According to HSE06, monoclinic MgSnPAs (Cc, #9) has an energy of formation of -0.39 eV per atom. At the r2SCAN+rVV10 level, a two-dimensional (2D) nanosheet of tetragonal TlCuS (P4/nmm, #129) (1 ML) shows an energy of formation of -0.30 eV per atom. At the MS-PBEl level, Pd4Se2Te5S (P1) (remark: doubtful: it includes the strain energy of another functional's geometry) shows an energy of formation of -0.23 eV per atom. At the PBEsol level, AgBr3 (R-3m) shows an energy of formation of -0.32 eV per atom. At the r2SCAN level, tetragonal Mn2AlSi (I4/mmm, #139) shows an energy of formation of -0.30 eV per atom. At the HSE06 level, tetragonal Ru4FeIr4 (I4/mmm, #139) (remark: doubtful: it includes the strain energy of another functional's geometry) shows an energy of formation of 0.00 eV per atom. According to PBEsol, Ag4Hg2Ge2TeS3Se4 (P1) has an energy of formation of -0.17 eV per atom. At the optPBE-vdW level, PdAu2Zn6 (C2/m) (remark: doubtful: it includes the strain energy of another functional's geometry) shows an energy of formation of -0.22 eV per atom. According to LDA, monoclinic CoTeI (P21/m, #11) (remark: doubtful: it includes the strain energy of another functional's geometry) has an energy of formation of -0.33 eV per atom. At the PBEsol level, hexagonal NbNi2 (P63/mmc, #194) shows an energy of formation of -0.23 eV per atom. At the PBEsol level, cubic Cr4SnS8 (F-43m, #216) shows an energy of formation of -0.63 eV per atom. At the PBEsol level, monoclinic Hf2TiN2 (C2/m, #12) shows an energy of formation of -1.61 eV per atom. At the PBEsol level, monoclinic GeO2 (C2/c, #15) shows an energy of formation of -1.64 eV per atom. Measurements on GeO2 (phase not stated) find a formation enthalpy of -558 kJ/mol (298 K). At the HSE06 level, cubic Fr2NaAsBr6 (Fm-3m, #225) shows an energy of formation of -1.34 eV per atom. At the SCAN level, tetragonal ordered Cd0.625Hg0.375Te (P-4, #81) (remark: doubtful: it includes the strain energy of another functional's geometry) shows an energy of formation of -0.36 eV per atom. According to MACE-MPA-0 (machine-learned potential), triclinic HfTa2AlC4 (P1, #1) has an energy of formation of -0.47 eV per atom.